Simulation summary

r2SCAN+rVV10 predicts that Bi(OtBu)3 adsorbed on α-cristobalite SiO2(101) with 4.9 single silanols per nm² (coverage 0.61 per nm², intact) has a surface distortion energy of 0.42 eV, an adsorbate deformation energy of 0.13 eV, an interaction term of the adsorption energy, with adsorbate and surface in their deformed geometries of -2.20 eV and an Ec^nl contribution to E_ads of -0.70 eV.
r2SCAN+rVV10 predicts that MeNH2 adsorbed on Si(100)-(2×1), with one OH and one H on each dimer, and every OH on the same side of the row (molecularly adsorbed at 0.85 per nm²) has a surface distortion energy of 0.21 eV, an adsorbate deformation energy of 0.01 eV, an interaction term of the adsorption energy, with adsorbate and surface in their deformed geometries of -1.03 eV and an Ec^nl contribution to E_ads of -0.16 eV.